First-principles data

FeSi-type CrSi, (001) facet, 9.1 Å film by LDA (remark: doubtful: it includes the strain energy of another functional's geometry) => surface formation energy 2.59 J m⁻²
GaInO₄Zn (R3m, no. 160), (112̄0) facet, 6.6 Å film by r²SCAN => surface formation energy 1.21 J m⁻²
anti-Ruddlesden–Popper Ca4As2O (I4/mmm), (100) surface, 9.0 Å film by WC (remark: doubtful: it includes the strain energy of another functional's geometry) => surface formation energy 0.96 J m⁻²
NiRu (R3̄m, no. 166), (112̄0) facet, 5.2 Å film by PBE => surface formation energy 2.53 J m⁻²
Ti2PtNiSi2 (P21/m), (010) surface, 5.6 Å film by MACE-MPA-0 (machine-learned potential) => surface formation energy 2.26 J m⁻²
As₂BGa (R3m, no. 160), (112̄0) facet, 3.7 Å film by PBEsol => surface formation energy 0.49 J m⁻²
alpha-WB (I41/amd), (110) surface, 6.6 Å film by LDA => surface formation energy 2.83 J m⁻²
α-cristobalite O₂Si, (100) facet, 7.6 Å film by SevenNet-0+D3(BJ) (machine-learned potential) => surface formation energy 0.79 J m⁻² [measured: O2Si (amorphous): mean surface energy 0.27 J/m² (surface enthalpy)]
ZrO2 (Pnma), (010) surface, 5.1 Å film by PBEsol => surface formation energy 1.66 J m⁻² [measured: ZrO2 (phase not stated): mean surface energy 0.6 J/m²]
CuIn₂ (C2/m, no. 12), (010) facet, 7.1 Å film by PBE => surface formation energy 0.39 J m⁻²
D022 Al₃Zr, (100) facet, 4.0 Å film by PBEsol (remark: doubtful: it includes the strain energy of another functional's geometry) => surface formation energy 1.87 J m⁻²
YbH2 (Pnma), (110) surface, 4.4 Å film by PBEsol => surface formation energy 0.97 J m⁻²
BaMg₂Sb₂ (P3̄m1, no. 164), (101̄1) facet, 11.2 Å film by PET-OMat-S (machine-learned potential) => surface formation energy 0.57 J m⁻²
N₂Na₃O₆P (Imm2, no. 44), (010) facet, 5.2 Å film by revPBE (remark: doubtful: it includes the strain energy of another functional's geometry) => surface formation energy 0.20 J m⁻²
ordered In₀.₅Ga₀.₅As₀.₅Sb₀.₅ (Pmm2, no. 25), (100) facet, 6.6 Å film by PET-MAD-S 1.6 (machine-learned potential) => surface formation energy 0.55 J m⁻²
ordered Mg₀.₈Zn₀.₂O (Immm, no. 71), (001) facet, 7.5 Å film by rigid-ion Morse (force field) => surface formation energy 2.04 J m⁻²
FeSi-type RuSi, (001) facet, 9.4 Å film by SevenNet-0 (machine-learned potential) => surface formation energy 1.18 J m⁻²
AsSiTa (P4/nmm, no. 129), (100) facet, 10.4 Å film by r²SCAN => surface formation energy 2.01 J m⁻²
Pb₂SeSnTe₂ (P3̄m1, no. 164), (101̄0) facet, 7.8 Å film by r2SCAN+rVV10 => surface formation energy 0.45 J m⁻²
Al₄CuPt (I422, no. 97), (100) facet, 6.1 Å film by SevenNet-0 (machine-learned potential) => surface formation energy 1.09 J m⁻²
MgC2 (I4/mmm), (001) surface, 8.4 Å film by SCAN (remark: doubtful: it includes the strain energy of another functional's geometry) => surface formation energy 1.12 J m⁻²
CuPt-ordered GaP₀.₅As₀.₅ (R3m, no. 160), (112̄0) facet, 7.8 Å film by PET-OMAD-S (machine-learned potential) => surface formation energy 0.73 J m⁻²
Ba₂Si₆Sr (C2/m, no. 12), (010) facet, 8.0 Å film by PBEsol => surface formation energy 0.65 J m⁻²
As₂CoNi (Pnnm, no. 58), (001) facet, 12.7 Å film by PBE => surface formation energy 1.03 J m⁻²
Sn₃Y (Pm3̄m, no. 221), (111) facet, 10.6 Å film by r²SCAN (remark: doubtful: it includes the strain energy of another functional's geometry) => surface formation energy 0.39 J m⁻²
AuPt (P6̄m2, no. 187), (112̄0) facet, 8.3 Å film by WC (remark: doubtful: it includes the strain energy of another functional's geometry) => surface formation energy 1.79 J m⁻²
L10 FeNi (P4/mmm, no. 123), (101) facet, 16.5 Å film by PBE => surface formation energy 2.18 J m⁻²
chalcopyrite CuGaSe₂, (110) facet, 7.8 Å film by PBE+D3(BJ) (remark: doubtful: it includes the strain energy of another functional's geometry) => surface formation energy 0.59 J m⁻²
NbSi₄W (C2/m, no. 12), (100) facet, 16.1 Å film by SevenNet-l3i5 (machine-learned potential) => surface formation energy 1.58 J m⁻²
Pb2SSe (P4/mmm), (110) surface, 12.0 Å film by SCAN (remark: doubtful: it includes the strain energy of another functional's geometry) => surface formation energy 0.21 J m⁻²
La₄N₂S₃ (Pnnm, no. 58), (100) facet, 10.2 Å film by PBE => surface formation energy 0.86 J m⁻²
In₂NP (P3m1, no. 156), (112̄0) facet, 3.8 Å film by PBEsol => surface formation energy 0.47 J m⁻²